{"formula": "wurtzite AlN", "case": "Ca substitutional on Al complexed with a Ca substitutional on Al (Ca_Al–Ca_Al), charge 0, spin 1, about C1 symmetry, nucleus: N with 3 Al at 1.90 to 1.95 Å and 1 Ca at 2.19 Å, 3.4 Å from the atom with the most spin", "xc": "r²SCAN on HSE06 geometries", "¹⁴N NQCC [MHz]": 4.29, "∫(ρ↑ − ρ↓) dV over the atom's Voronoi cell [electrons]": 0.668}
{"formula": "wurtzite GaN", "sg": "P63mc", "case": "Li substitutional on Ga complexed with a Mg substitutional on Ga (Li_Ga–Mg_Ga), charge -1, spin 1, about Cs symmetry, nucleus: Ga with 4 N at 1.95 Å, 5.99 Å from the atom with the most spin", "xc": "DD-PBE0 on HSE06 geometries", "CQ(⁶⁹Ga) [MHz]": 0.37, "∫(ρ↑ − ρ↓) dV over the atom's Voronoi cell [electrons]": -0.002}
{"formula": "amorphous oxide with a metal composition of In:Ga:Zn = 1:3:2", "case": "Zn atom (with a share of the trapped electrons; neighbours O at 2.03, 2.10 and 2.16 Å; nearest metal Ga at 2.45 Å; 1.16 Å from the defect) at an O vacancy (charge 0; the missing O was bonded to 1 Ga and 3 Zn; nearest metals Zn at 1.2 Å, Ga at 1.4 Å, Zn at 3.0 Å, Zn at 3.2 Å and Ga at 3.2 Å)", "xc": "LAK ΔSCF on r²SCAN geometries", "remark": "not checked against measurements; a learned potential made the glass; includes a lasting rearrangement of the glass", "EB(Zn 2p) − ⟨EB(Zn 2p, defect-free film)⟩ [eV]": 0.20}
{"formula": "H interstitial at the Al3Sc(111)/wurtzite AlN(000-1) CSL interface with N-terminated AlN", "case": "1 solute per 1.16 nm², 4:13 surface unit cell match, twist angle 13.9°, AlN strain 3.2% and 3.2%", "xc": "GGA-PBEsol", "remark": "the same calculation in r2SCAN missed its lab check; an idealized interface, with no sites tried inside the AlN; on the faces it's nearly two separate defects; the conductor would break within itself first; the fracture surfaces are metastable", "ΔW_sep per solute atom (Rice-Wang), solute on the Al3Sc fracture surface, negative for embrittlement [eV]": -0.25}